| formula | space group | case | method | remark | result |
|---|---|---|---|---|---|
| triclinic KHg2RhCl8 | P-1 | - | r²SCAN+rVV10 | - | magnitude of e²qQ/h at the Hg site 252 MHz; highest pure quadrupole resonance frequency of mercury 138 MHz |
| monoclinic KSbB2O6 | Cc | at T = 300 K | r2SCAN | - | wavenumber below which vibrational modes carry 90% of the heat current 187 cm^-1 |
| Sc5IrAu2 | Pbam | 193Ir Mössbauer spectrum | r2SCAN | - | ΔE_Q(Ir) 6.81 mm/s; V_zz at the Ir nucleus 38.4 ×10²¹ V/m²; iridium electric field gradient (EFG) asymmetry parameter 0.98 |
| θ-Al2O3 | C2/m | Si on Al's site next to a vacancy of O | HSE06 | Si_Al–v_O(+3) is lower with its parts further apart | metastable transition level ε(3+/2+) measured from the VBM 3.18 eV; metastable transition level ε(3+/2+) measured down from the CBM 3.39 eV |